At the HSE06 on r2SCAN geometries (VASP) level, In_Si at the (4,4) quadruple Shockley stacking fault (4SSF) on (0001) in SiC in No. 186 (4H, Zhdanov symbol read toward the Si-face, q = -1, referenced to its hexagonal site in bulk on the low-energy side of the polar stacking fault) (remark: not checked against measurements; uncertain by about 0.01 eV from the potential step across the fault) shows a site energy at 0.9 Å from the fault center toward the anion face (hexagonal stacking) of 0.124 eV and a site energy at 1.6 Å from the fault center toward the cation face (cubic stacking) of 0.173 eV. At the HSE06 on r2SCAN geometries (VASP) level, In substituting for Ge at an extrinsic stacking fault (ESF) on (111) in Ge in No. 227 (q = -1, with respect to the same defect in the bulk) (remark: not checked against measurements) shows a site energy ΔE in a cubic (ABC) stacking environment, 1.2 Å from the central plane of the planar defect of 0.006 eV, a site energy at 2.0 Å from the fault center (hexagonal stacking) of -0.020 eV and a site energy at 4.5 Å from the fault center (hexagonal stacking) of -0.025 eV. At the PBEsol on rescaled r2SCAN geometries (VASP) level, Zr on Si's site at the coherent twin boundary on (111) in Si in Fd-3m (charge 0, relative to its site in the bulk) (remark: not checked against measurements; a lower structure may be missing) shows a site energy at 1.2 Å from the fault center (hexagonal stacking) of 0.312 eV and a site energy ΔE in a cubic (ABC) stacking environment, 2.0 Å from the central plane of the planar defect of -0.577 eV. According to PBEsol on rescaled r2SCAN geometries (VASP), tin on a gallium site at a coherent twin boundary (CTB) on (111) in GaAs in No. 216 (rotation twin, q = +1, ΔE = E(defect at twin) − E(defect in bulk on the polar fault's lower-energy side)) (remark: not checked against measurements; uncertain by about 0.005 eV from the potential step across the fault) has a site energy at 1.2 Å from the fault center toward the anion face (hexagonal stacking) of -0.028 eV and a site energy at 2.0 Å from the fault center toward the cation face (cubic stacking) of -0.014 eV.